According to r²SCAN, one additional C atom incorporated in an amorphous Ir<sub>45</sub>Ta<sub>55</sub> matrix (mean of the values at each cell's most stable position) (remark: a learned potential made the glass) has a distance from C to the nearest host atom of 2.12 Å and a coordination number of C of 6. According to r2SCAN + transition-state theory with a kT/h prefactor, a regular Al-O bond near the interface of Al<sub>2</sub>O<sub>3</sub>-covered GaAs(001) (As-terminated) (2.7 Å into the amorphous Al2O3 from interface 1, the upper As-terminated (001) face of GaAs against Al2O3, total charge 0, reaction: Al-O + H2 → Al-H + H-O) (remark: one path at one site in one model; the bonds that change differ from those named; not checked against measurements) has a log10 of the zero-point-corrected forward rate per second (at 125 °C) of -0.6, a log10 of the zero-point-corrected forward rate per second (at 400 °C) of 5.2, a log10 of the zero-point-corrected reverse rate per second (at 125 °C) of 4.6 and a log10 of the zero-point-corrected reverse rate per second (at 400 °C) of 8.2. At the r2SCAN+rVV10 level, a C atom (bonded to 3 H and C; one of 3 alike) of intact adsorbed Y(EtCp)3 on α-cristobalite SiO<sub>2</sub>(101) surface with 4.9 single silanol groups per nm² (surface coverage 0.61 nm⁻²) shows a bond length C-H of 1.09 Å, a bond length C-C of 1.53 Å and a height above the adsorbate-free surface's top heavy atom of 6.9 Å. According to rev-vdW-DF2, CH<sub>3</sub>CHOH adsorbed on the Rh(111) surface with 1.9 preadsorbed EtCp ligands per nm² (1.57 nm² surface supercell) (remark: this method missed its lab check on clean surfaces; the clean surface's cell may differ in width) has a change in adsorption energy from the clean surface (positive if weaker) of 0.22 eV. According to harmonic transition-state theory on rev-vdW-DF2, the reaction Cu(cyclo[CCHCHCHCH])* → Cu* + cyclo[CCHCHCHCH]* on Al/Cu-terminated η2-CuAl(001) (axes b < c < a) (remark: this method missed its lab check on barriers) has a log10 of the forward rate constant in s⁻¹ (200 °C) of 7.6, a log10 of the forward rate constant in s⁻¹ (300 °C) of 8.5, a log10 of the forward rate constant in s⁻¹ (400 °C) of 9.1 and a log10 of the backward rate constant in s⁻¹ (300 °C, per site at unit coverages) of 8.4. According to HSE06, the (W<sub>Hf</sub>–Ba<sub>Hf</sub>) defect complex in monoclinic hafnium oxide [P2<sub>1</sub>/c, monoclinic] (charge -2, spin 1, about C1 symmetry, nucleus: O with 1 W at 1.97 Å, 1 Hf at 2.01 Å and 1 Ba at 2.56 Å, 1.97 Å from the atom with the most spin) has an isotropic ¹⁷O hyperfine coupling a of 0.97 MHz, an axial ¹⁷O hyperfine coupling b (A∥ = a + 2b) of -2.84 MHz, a quadrupole coupling eQVzz/h of ¹⁷O of -3.18 MHz, a field-gradient asymmetry η of 0.55, a net spin on the atom (in its Voronoi cell) of 0.068 electrons and a net p spin on the atom (in its PAW sphere) of 0.017 electrons. According to PBEsol, the rock-salt phase of GaN containing 18.8 at.% Ca (cation basis) with a compensating N-site vacancy fraction of 6.25% (no applied stress, one SQS realization with cell contents Ga<sub>39</sub>Ca<sub>9</sub>N<sub>45</sub>) (remark: the same calculation in r2SCAN+rVV10 missed its lab check) has an energy relative to the wurtzite phase of 397.0 meV per formula unit. According to HSE06-D3(BJ)//r2SCAN+rVV10, the etch step (*Ge)2(*SiCl)GeCl → the surface without it + GeCl2(g) (GeCl2 leaving, with its neighbour's Cl; once the site has reacted with 1 Cl2) on clean Si<sub>0.5</sub>Ge<sub>0.5</sub>(100)-p(2×2) with buckled dimers (1.22 nm² supercell) (remark: not checked against measurements; one random arrangement of the alloy; other bonds change too) has a reaction energy (to the separated products, at the best site found) of 4.97 eV. At the r²SCAN level, Si on C's site next to interstitial H in C [Fd-3m] (net spin 1 μB at charge 0 and 0 μB at charge -1, in a metastable form at charge -1) (remark: the pair isn't bound at some charges; such values missed their lab check) shows an emission width at 0 K (electron capture at charge 0) of 0.29 eV and an emission width at 0 K (hole capture at charge -1) of 0.27 eV. According to r2SCAN+rVV10, a Si atom (in H7NSi3; bonded to 3 H and N) of reacted trisilylamine (split into H7NSi3 (on N) and 2 × H (on Ga)) on bare GaN(10-10) (coverage 1.01 per nm²) (remark: other products may be lower) has a bond length Si-H of 1.48 Å, a bond length Si-N of 1.76 Å and a height above the adsorbate-free surface's top heavy atom of 4.1 Å. At the r2SCAN on HSE06 geometries level, the point defect Ag<sub>Si</sub> in 4H-silicon carbide (4H polytype, charge -2, spin 1/2, on the hexagonal site of Si, about C1 symmetry, nucleus: Si with 4 C at 1.81 to 1.90 Å, 1.81 Å from the atom with the most spin, mean of 2 alike) (remark: the isotropic part lacks core polarization) shows an isotropic ²⁹Si hyperfine coupling a of 15.8 MHz and an axial ²⁹Si hyperfine coupling b (A∥ = a + 2b) of 0.24 MHz. At the RPBE level, Ar solute at the (10-12)[1-210] symmetrical tilt grain boundary in hcp Ru (one segregated atom for every 0.69 nm² of boundary) (remark: only its sign in r2SCAN was checked against measurements) shows a Rice-Wang change in the work of separation per solute atom (negative if embrittling) (solute left where the cleavage finds it) of -5.50 eV. At the LAK on r2SCAN geometries level, an O atom (bonded to 3 In and 1 Zn; 2.62 Å from the defect) at an O vacancy (charge 0; the missing O was bonded to 3 In and 1 Ga; nearest metals In at 1.7 Å, In at 2.3 Å, Ga at 2.5 Å, Ga at 2.8 Å and In at 2.8 Å) in a-InGaZnO (In:Ga:Zn = 2:3:1) (remark: such values missed their lab check; a learned potential made the glass) shows a quadrupole coupling C_Q of ¹⁷O of -2.42 MHz. At the RPBE on r2SCAN geometries level, the point defect Sn<sub>i</sub> in titanium disilicide (TiSi<sub>2</sub>) [Cmcm, orthorhombic] (remark: not checked against measurements; it pushes an atom of Si off its site) shows a solution energy (against bulk Sn) of 5.64 eV. According to RPBE, a Si dangling bond (backed by two Ge and one Si) near the interface of HfO2/SiO2 on Si0.75Ge0.25(001) strained to Si (0.6 Å into the Si0.75Ge0.25 from interface 4, the lower (001) face of Si0.75Ge0.25 against SiO2, total charge 0, reaction: Si-F → bare Si + F in a nearby bond) (remark: one path at one site in one model; more than one step, with one saddle converged; not checked against measurements) has a forward barrier of 2.10 eV and a reverse barrier of 0.53 eV. According to r2SCAN+rVV10, Cl/CoSi<sub>2</sub>(111) (Si-Co-Si trilayer termination) at 3.6 Cl nm⁻², from the clean surface (surface unit cell of 1.10 nm²) has a work function of 5.57 eV and a change in work function from the unmodified surface of 0.24 eV.